crystal & symmetry & method & formation energy [eV per atom] & lab value \\
\hline
monoclinic CsNiScS3 & No. 11 & r2SCAN+rVV10 & -1.48 & - \\
Ra2PrNbO6 & C2/m & r²SCAN & -3.21 & - \\
rhombohedral Cu3Se8 & No. 148 & r²SCAN & -0.04 & - \\
cubic TlHg2UBr6 & No. 225 & r2SCAN+U & -0.97 & - \\
orthorhombic Ti3IrC & No. 74 & r²SCAN & -0.84 & - \\
rhombohedral K3HgI3 & No. 148 & r2SCAN+rVV10 & -1.34 & - \\
monoclinic Sr6Bi2AsSe & No. 14 & r2SCAN+rVV10 & -1.32 & - \\
monoclinic Sc3Pu(BO3)4 & No. 5 & r²SCAN & -3.23 & - \\
trigonal Ca2In6Sn & No. 164 & r²SCAN & -0.32 & - \\
triclinic NiCoV4O12 & No. 1 & r2SCAN+U & -2.12 & - \\
La2Rh3InGe4 & P-4m2 & r²SCAN & -0.81 & - \\
Pt2TiIn & Pmmn & r²SCAN & -0.80 & - \\
trigonal K3HCl2 & No. 164 & r2SCAN+rVV10 & -1.62 & - \\
triclinic C38H28N2O8 & No. 2 & r2SCAN+rVV10 & -0.21 & - \\
Au8AlSn2 & C2/m & r²SCAN & -0.08 & - \\
orthorhombic Ag2S & No. 19 & r²SCAN & -0.10 & Ag2S (α): formation enthalpy = -32.59 kJ/mol (298.15 K) \\
cubic CeNiF6 & No. 225 & r2SCAN+U & -3.30 & - \\
orthorhombic Co2NiIr3 & No. 65 & r²SCAN & 0.06 & - \\
orthorhombic Ni8Sn2Ge & No. 71 & r²SCAN & -0.09 & - \\
orthorhombic Sc2Zn2In & No. 65 & r²SCAN & -0.45 & - \\
Li2NiZrO4 & I-4m2 & r2SCAN+U & -2.57 & - \\
monoclinic Ba3Au2Sn2 & No. 12 & r²SCAN & -0.79 & - \\
Sc2MgIr2 & Immm & r²SCAN & -0.81 & - \\
tetragonal LiAcOTe & No. 129 & r²SCAN & -2.52 & - \\